Formula  Space group  Case  Functional  Result
BaPdGe  P213  start: PBEsol  G0W0@PBEsol  inelastic lifetime τ of 2 eV electrons from PBEsol-based G0W0 5.7 fs; hot-electron inelastic scattering length at 2 eV by G0W0 starting from PBEsol 1.9 nm; G0W0/PBEsol hot-hole lifetime at 2 eV 5.9 fs; hole inelastic mean free path at 2 eV (G0W0 on top of PBEsol) 1.0 nm; hot-electron inelastic scattering length at 5 eV by G0W0 starting from PBEsol 0.5 nm
parkerite (Ni3Bi2S2)  -  start: PBEsol  G0W0@PBEsol  inelastic lifetime τ of 2 eV electrons from PBEsol-based G0W0 5.1 fs; hot-electron inelastic scattering length at 2 eV by G0W0 starting from PBEsol 1.6 nm; G0W0/PBEsol hot-hole lifetime at 2 eV 5.5 fs; hole inelastic mean free path at 2 eV (G0W0 on top of PBEsol) 0.39 nm; hot-electron inelastic scattering length at 5 eV by G0W0 starting from PBEsol 1.8 nm
NiRh2  Pnma  -  G0W0@PBEsol  inelastic lifetime τ of 2 eV electrons from PBEsol-based G0W0 3.9 fs; hot-electron inelastic scattering length at 2 eV by G0W0 starting from PBEsol 3.7 nm; hot-electron inelastic scattering length at 5 eV by G0W0 starting from PBEsol 2.0 nm; G0W0/PBEsol hot-hole lifetime at 2 eV 1.9 fs; hole inelastic mean free path at 2 eV (G0W0 on top of PBEsol) 0.4 nm; majority/minority spin ratio of the hot-electron mean free path at 2 eV from one-shot GW on top of PBEsol 1.42
Zr3NbC4  Pm-3m  start: PBEsol  G0W0@PBEsol  inelastic lifetime τ of 2 eV electrons from PBEsol-based G0W0 8.4 fs; hot-electron inelastic scattering length at 2 eV by G0W0 starting from PBEsol 4.7 nm; G0W0/PBEsol hot-hole lifetime at 2 eV 16.0 fs; hole inelastic mean free path at 2 eV (G0W0 on top of PBEsol) 9.9 nm; hot-electron inelastic scattering length at 5 eV by G0W0 starting from PBEsol 1.2 nm
Fe4Ir  I4/m  -  G0W0@PBEsol  inelastic lifetime τ of 2 eV electrons from PBEsol-based G0W0 3.1 fs; hot-electron inelastic scattering length at 2 eV by G0W0 starting from PBEsol 1.1 nm; hot-electron inelastic scattering length at 5 eV by G0W0 starting from PBEsol 1.0 nm; G0W0/PBEsol hot-hole lifetime at 2 eV 3.7 fs; hole inelastic mean free path at 2 eV (G0W0 on top of PBEsol) 0.8 nm; majority/minority spin ratio of the hot-electron mean free path at 2 eV from one-shot GW on top of PBEsol 12.4
Hf5N2  R-3m  start: PBEsol  G0W0@PBEsol  inelastic lifetime τ of 2 eV electrons from PBEsol-based G0W0 5.0 fs; hot-electron inelastic scattering length at 2 eV by G0W0 starting from PBEsol 2.3 nm; G0W0/PBEsol hot-hole lifetime at 2 eV 1.8 fs; hole inelastic mean free path at 2 eV (G0W0 on top of PBEsol) 0.52 nm; hot-electron inelastic scattering length at 5 eV by G0W0 starting from PBEsol 0.7 nm
MnCoGe  Pnma  -  G0W0@PBEsol  inelastic lifetime τ of 2 eV electrons from PBEsol-based G0W0 3.2 fs; hot-electron inelastic scattering length at 2 eV by G0W0 starting from PBEsol 1.0 nm; hot-electron inelastic scattering length at 5 eV by G0W0 starting from PBEsol 0.8 nm; G0W0/PBEsol hot-hole lifetime at 2 eV 3.3 fs; hole inelastic mean free path at 2 eV (G0W0 on top of PBEsol) 0.3 nm; majority/minority spin ratio of the hot-electron mean free path at 2 eV from one-shot GW on top of PBEsol 8.3
awaruite (FeNi3)  -  -  G0W0@PBEsol  inelastic lifetime τ of 2 eV electrons from PBEsol-based G0W0 3.4 fs; hot-electron inelastic scattering length at 2 eV by G0W0 starting from PBEsol 3.3 nm; hot-electron inelastic scattering length at 5 eV by G0W0 starting from PBEsol 1.5 nm; G0W0/PBEsol hot-hole lifetime at 2 eV 2.5 fs; hole inelastic mean free path at 2 eV (G0W0 on top of PBEsol) 0.5 nm; majority/minority spin ratio of the hot-electron mean free path at 2 eV from one-shot GW on top of PBEsol 10.37
D019 Mn3Ge  -  -  G0W0@PBEsol  inelastic lifetime τ of 2 eV electrons from PBEsol-based G0W0 2.0 fs; hot-electron inelastic scattering length at 2 eV by G0W0 starting from PBEsol 0.5 nm; hot-electron inelastic scattering length at 5 eV by G0W0 starting from PBEsol 0.7 nm; G0W0/PBEsol hot-hole lifetime at 2 eV 3.1 fs; hole inelastic mean free path at 2 eV (G0W0 on top of PBEsol) 0.5 nm; majority/minority spin ratio of the hot-electron mean free path at 2 eV from one-shot GW on top of PBEsol 1.9
Ti4CN3  R-3m  start: PBEsol  G0W0@PBEsol  inelastic lifetime τ of 2 eV electrons from PBEsol-based G0W0 3.8 fs; hot-electron inelastic scattering length at 2 eV by G0W0 starting from PBEsol 0.9 nm; G0W0/PBEsol hot-hole lifetime at 2 eV 12.5 fs; hole inelastic mean free path at 2 eV (G0W0 on top of PBEsol) 5.8 nm; hot-electron inelastic scattering length at 5 eV by G0W0 starting from PBEsol 0.4 nm
tetragonal Fe3B  I-4  -  G0W0@PBEsol  inelastic lifetime τ of 2 eV electrons from PBEsol-based G0W0 2.9 fs; hot-electron inelastic scattering length at 2 eV by G0W0 starting from PBEsol 0.5 nm; hot-electron inelastic scattering length at 5 eV by G0W0 starting from PBEsol 0.3 nm; G0W0/PBEsol hot-hole lifetime at 2 eV 3.0 fs; hole inelastic mean free path at 2 eV (G0W0 on top of PBEsol) 0.2 nm; majority/minority spin ratio of the hot-electron mean free path at 2 eV from one-shot GW on top of PBEsol 9.5
CaCuP  P63/mmc  start: PBEsol  G0W0@PBEsol  inelastic lifetime τ of 2 eV electrons from PBEsol-based G0W0 8.1 fs; hot-electron inelastic scattering length at 2 eV by G0W0 starting from PBEsol 3.5 nm; G0W0/PBEsol hot-hole lifetime at 2 eV 8.7 fs; hole inelastic mean free path at 2 eV (G0W0 on top of PBEsol) 3.4 nm; hot-electron inelastic scattering length at 5 eV by G0W0 starting from PBEsol 0.9 nm
ordered Hf0.5Zr0.5Pt3  P63/mmc  start: PBEsol  G0W0@PBEsol  inelastic lifetime τ of 2 eV electrons from PBEsol-based G0W0 17.3 fs; hot-electron inelastic scattering length at 2 eV by G0W0 starting from PBEsol 3.8 nm; G0W0/PBEsol hot-hole lifetime at 2 eV 12.4 fs; hole inelastic mean free path at 2 eV (G0W0 on top of PBEsol) 3.3 nm; hot-electron inelastic scattering length at 5 eV by G0W0 starting from PBEsol 0.9 nm
Rb2Bi2O5  P4/mmm  start: PBEsol  G0W0@PBEsol  inelastic lifetime τ of 2 eV electrons from PBEsol-based G0W0 2.9 fs; hot-electron inelastic scattering length at 2 eV by G0W0 starting from PBEsol 2.12 nm; G0W0/PBEsol hot-hole lifetime at 2 eV 3.8 fs; hole inelastic mean free path at 2 eV (G0W0 on top of PBEsol) 0.4 nm; hot-electron inelastic scattering length at 5 eV by G0W0 starting from PBEsol 1.5 nm
C15 CaPt2  -  start: PBEsol  G0W0@PBEsol  inelastic lifetime τ of 2 eV electrons from PBEsol-based G0W0 7.9 fs; hot-electron inelastic scattering length at 2 eV by G0W0 starting from PBEsol 3.0 nm; G0W0/PBEsol hot-hole lifetime at 2 eV 5.6 fs; hole inelastic mean free path at 2 eV (G0W0 on top of PBEsol) 1.8 nm; hot-electron inelastic scattering length at 5 eV by G0W0 starting from PBEsol 0.95 nm
Sc2AgHg  Fm-3m  start: PBEsol  G0W0@PBEsol  inelastic lifetime τ of 2 eV electrons from PBEsol-based G0W0 2.1 fs; hot-electron inelastic scattering length at 2 eV by G0W0 starting from PBEsol 0.7 nm; G0W0/PBEsol hot-hole lifetime at 2 eV 2.3 fs; hole inelastic mean free path at 2 eV (G0W0 on top of PBEsol) 1.8 nm; hot-electron inelastic scattering length at 5 eV by G0W0 starting from PBEsol 0.3 nm
half-Heusler VCoSb  -  -  G0W0@PBEsol  inelastic lifetime τ of 2 eV electrons from PBEsol-based G0W0 1.7 fs; hot-electron inelastic scattering length at 2 eV by G0W0 starting from PBEsol 0.9 nm; hot-electron inelastic scattering length at 5 eV by G0W0 starting from PBEsol 1.0 nm; G0W0/PBEsol hot-hole lifetime at 2 eV 4.8 fs; hole inelastic mean free path at 2 eV (G0W0 on top of PBEsol) 0.6 nm; majority/minority spin ratio of the hot-electron mean free path at 2 eV from one-shot GW on top of PBEsol 1.81
Co3B  Pnma  -  G0W0@PBEsol  inelastic lifetime τ of 2 eV electrons from PBEsol-based G0W0 2.8 fs; hot-electron inelastic scattering length at 2 eV by G0W0 starting from PBEsol 1.1 nm; hot-electron inelastic scattering length at 5 eV by G0W0 starting from PBEsol 0.6 nm; G0W0/PBEsol hot-hole lifetime at 2 eV 2.1 fs; hole inelastic mean free path at 2 eV (G0W0 on top of PBEsol) 0.2 nm; majority/minority spin ratio of the hot-electron mean free path at 2 eV from one-shot GW on top of PBEsol 4.5
B2 ZrRu  -  start: PBEsol  G0W0@PBEsol  inelastic lifetime τ of 2 eV electrons from PBEsol-based G0W0 7.3 fs; hot-electron inelastic scattering length at 2 eV by G0W0 starting from PBEsol 3.2 nm; G0W0/PBEsol hot-hole lifetime at 2 eV 15.4 fs; hole inelastic mean free path at 2 eV (G0W0 on top of PBEsol) 5.9 nm; hot-electron inelastic scattering length at 5 eV by G0W0 starting from PBEsol 0.8 nm
Co3Si  P63/mmc  -  G0W0@PBEsol  inelastic lifetime τ of 2 eV electrons from PBEsol-based G0W0 3.1 fs; hot-electron inelastic scattering length at 2 eV by G0W0 starting from PBEsol 2.0 nm; hot-electron inelastic scattering length at 5 eV by G0W0 starting from PBEsol 1.1 nm; G0W0/PBEsol hot-hole lifetime at 2 eV 1.8 fs; hole inelastic mean free path at 2 eV (G0W0 on top of PBEsol) 0.2 nm; majority/minority spin ratio of the hot-electron mean free path at 2 eV from one-shot GW on top of PBEsol 4.0
AgBiTe2  R-3m  start: PBEsol  G0W0@PBEsol  inelastic lifetime τ of 2 eV electrons from PBEsol-based G0W0 15.1 fs; hot-electron inelastic scattering length at 2 eV by G0W0 starting from PBEsol 11.8 nm; G0W0/PBEsol hot-hole lifetime at 2 eV 12.1 fs; hole inelastic mean free path at 2 eV (G0W0 on top of PBEsol) 8.2 nm; hot-electron inelastic scattering length at 5 eV by G0W0 starting from PBEsol 2.2 nm
TiMn2B4  Immm  -  G0W0@PBEsol  inelastic lifetime τ of 2 eV electrons from PBEsol-based G0W0 5.2 fs; hot-electron inelastic scattering length at 2 eV by G0W0 starting from PBEsol 1.4 nm; hot-electron inelastic scattering length at 5 eV by G0W0 starting from PBEsol 0.5 nm; G0W0/PBEsol hot-hole lifetime at 2 eV 4.4 fs; hole inelastic mean free path at 2 eV (G0W0 on top of PBEsol) 1.2 nm; majority/minority spin ratio of the hot-electron mean free path at 2 eV from one-shot GW on top of PBEsol 2.9
MnRhSi  Pnma  -  G0W0@PBEsol  inelastic lifetime τ of 2 eV electrons from PBEsol-based G0W0 3.0 fs; hot-electron inelastic scattering length at 2 eV by G0W0 starting from PBEsol 0.9 nm; hot-electron inelastic scattering length at 5 eV by G0W0 starting from PBEsol 0.7 nm; G0W0/PBEsol hot-hole lifetime at 2 eV 4.5 fs; hole inelastic mean free path at 2 eV (G0W0 on top of PBEsol) 0.6 nm; majority/minority spin ratio of the hot-electron mean free path at 2 eV from one-shot GW on top of PBEsol 13.6
FeCuSb  P4/nmm  -  G0W0@PBEsol  inelastic lifetime τ of 2 eV electrons from PBEsol-based G0W0 3.5 fs; hot-electron inelastic scattering length at 2 eV by G0W0 starting from PBEsol 2.1 nm; hot-electron inelastic scattering length at 5 eV by G0W0 starting from PBEsol 1.6 nm; G0W0/PBEsol hot-hole lifetime at 2 eV 4.2 fs; hole inelastic mean free path at 2 eV (G0W0 on top of PBEsol) 1.0 nm; majority/minority spin ratio of the hot-electron mean free path at 2 eV from one-shot GW on top of PBEsol 6.7